| formula | case | functional | remark | mean energy of the Sb p level in the conduction band (above the valence band edge) [eV] | bottom of the Sb p level in the conduction band (above the valence band edge) [eV] | top of the Sb p level in the conduction band (above the valence band edge) [eV] | filling of the Sb p level in the conduction band [%] | share on Sb of the Sb p level in the conduction band [%] |
|---|---|---|---|---|---|---|---|---|
| Sb-doped InGaZnO₄ (R3m, 11.1% of Ga sites substituted, 1.4×10²¹ cm⁻³) | Ga and Zn on separate crystal planes, periodically arranged neutral dopants, cell fixed to the undoped r2SCAN one, spin-orbit interaction omitted | TASK on r2SCAN geometries | not checked against measurements | 5.28 | 5.03 | 5.64 | 0.0 | 36 |